Computed values

Compound	System	Method	Work function φ [eV]	measured
tetragonal WSi2	(001) slab, 11.7 Å slab	DFT-PBEsol	4.50	WSi2 (I4/mmm): work function 4.62 eV